Computed values

1. low quartz (SiO$_{2}$), Ge-vacancy pair (GeSi–VO), overall spin moment 0 μB when the defect charge is 0, 1 μB when it is -1: r²SCAN (remark: the same atoms are lower as another defect) configuration coordinate displacement ΔQ for the 0/-1 transition 5.92 amu^½ Å, maximum atomic displacement between charge states 0 and -1 0.50 Å
2. cubic diamond (C), interstitial B (B$_\text{i}$), M$_{tot}$ = 0 μ_B at q = -1, M$_{tot}$ = 1 μ_B at q = -2, metastable state at q = -1: DD-r2SCAN (remark: the same atoms are lower as another defect) configuration coordinate displacement ΔQ for the -1/-2 transition 0.74 amu^½ Å, maximum atomic displacement between charge states -1 and -2 0.09 Å
3. alpha-Al2O3 (R-3c), Ga on Al's site next to interstitial H, net spin 0 μB at charge +1 and 1 μB at charge 0, in a metastable form at charge 0: DD-r2SCAN (remark: one charge is never the lowest (negative U)) configuration coordinate displacement ΔQ for the +1/0 transition 2.52 amu^½ Å, maximum atomic displacement between charge states +1 and 0 0.50 Å
4. 4H-SiC, N-vacancy pair (NC–VC), one C(h) and one C(k) site, total magnetic moment 0 μB in charge state +1 and 1 μB in charge state 0, metastable configuration for charge 0: HSE06 configuration coordinate displacement ΔQ for the +1/0 transition 2.47 amu^½ Å, maximum atomic displacement between charge states +1 and 0 0.30 Å
5. zincblende GaAs (F-43m), O-vacancy pair (OAs–VAs), M$_{tot}$ = 0 μ_B at q = +2, M$_{tot}$ = 1 μ_B at q = +1, metastable state at q = +2: HISS (remark: one charge is never the lowest (negative U)) configuration coordinate displacement ΔQ for the +2/+1 transition 6.59 amu^½ Å, maximum atomic displacement between charge states +2 and +1 0.55 Å
6. monoclinic HfO$_{2}$ (P2$_{1}$/c), Mg-vacancy pair (MgHf–VO), 3-fold Hf-coordinated O site, mean distance 2.08 Å, total magnetic moment 0 μB for q = +2 and 1 μB for q = +1: HSE06 (remark: one charge is never the lowest (negative U)) configuration coordinate displacement ΔQ for the +2/+1 transition 5.09 amu^½ Å, maximum atomic displacement between charge states +2 and +1 0.75 Å
7. monoclinic ZrO2 (P21/c), Mg on Zr's site, net spin 0 μB at charge 0 and 1 μB at charge -1: HSE06 (remark: one charge is never the lowest (negative U)) configuration coordinate displacement ΔQ for the 0/-1 transition 5.28 amu^½ Å, maximum atomic displacement between charge states 0 and -1 0.84 Å
8. hexagonal GaN, Li-Zn pair (LiGa–ZnGa), overall spin moment 2 μB when the defect charge is -1, 1 μB when it is -2: DD-r2SCAN (remark: the pair isn't bound at some charges) configuration coordinate displacement ΔQ for the -1/-2 transition 1.84 amu^½ Å, maximum atomic displacement between charge states -1 and -2 0.18 Å